First-principles data

crystal  symmetry  case  method  remark  typical d$_{NN}$(Si–Si) [angstrom]  typical nearest-neighbor distance from Si to Zr [angstrom]  typical d$_{NN}$(Zr–Zr) [angstrom]
tetragonal dizirconium silicide  I4/mcm, #140  random distribution of zirconium vacancies, defect site fraction 6.2/100 overall, 9% on Zr sites, spin-polarized with FM initial guess  GGA-PBEsol  from only one cell; not fully relaxed; relaxed without spin  2.61  2.75  2.93